Simulation summary

Q: What does RPBE ΔSCF on r2SCAN+rVV10 geometries give for a surface Mo atom (bonded to 10 Mo, and to O and Cl of the adsorbate; 0.2 Å above the adsorbate-free surface's top heavy atom) beside intact adsorbed MoO2Cl2 on bare Mo(110) (coverage 0.89 per nm²) (remark: its lab check passed, but had no case like this; partly dissociated, with a bond stretched by over 18%; at best metastable, as a reacted form is lower)?
A: The Mo 3d5/2 core-level binding energy (CLBE, Fermi-level reference, aligned to one measured peak) is 228.06 eV and the Mo 3d5/2 core-level shift with respect to the substrate line is 0.17 eV.

Task: estimate the ωB97X-D3(BJ) result for the activated complex in the gas-phase protolytic reaction between MoO$_2$Br$_2$ and H$_2$O$_2$ that yields MoO$_2$(OOH)Br and HBr (on the S = 0 spin surface).
Answer: Mo···Br separation in the bond undergoing cleavage 3.07 Å, Mayer bond order of the breaking Mo–Br bond 0.36, H···O separation in the bond undergoing cleavage 1.26 Å, Mayer bond order of the breaking H–O bond 0.39, length of the forming Mo–O bond 2.07 Å and Mo–O Mayer bond order (forming bond) 0.78